Computed values

the (013) NiTh2N3 surface in Immm was studied in r2SCAN+rVV10, where its workfunction equals 3.55 eV.
Within DFT (r2SCAN), the (110) surface of IrGa in P213 is found to have a workfunction of 4.91 eV.
Within DFT (r2SCAN), the (111) surface of PtO2 in Pa-3 is found to have a workfunction of 6.82 eV.
Within DFT (r2SCAN), the (120) surface of MnFe3N4 in Pmc21 is found to have a workfunction of 4.36 eV.
Within DFT (r2SCAN), the (100) Nb2VS4 surface in Pnnm is found to have a workfunction of 4.07 eV.
Within DFT (r2SCAN), the (10-1) surface of Ta6Ga2Ge9As in C2 is found to have a workfunction of 4.37 eV.
Within DFT (r2SCAN), the (105) Ag3Hg2Zn2 surface in I4/mmm is found to have a workfunction of 4.23 eV.
the (0001) Fe2Ga2S5 surface in P6_3/mmc was studied in r2SCAN+rVV10, where its workfunction equals 4.18 eV.
Within DFT (r2SCAN), the (001) CaIr2Si2 surface in Pnma is found to have a workfunction of 3.78 eV.
The (0001) surface of CsHf2PTe2 in P-3m1 was studied in r2SCAN+rVV10, where its workfunction equals 2.02 eV.
The (101) surface of MnCoGe in Pnma was studied in DFT (r2SCAN), where its workfunction equals 4.36 eV.
the (120) Ru2Nb3O10 surface in Pna2_1 was studied in DFT (r2SCAN), where its workfunction equals 4.55 eV.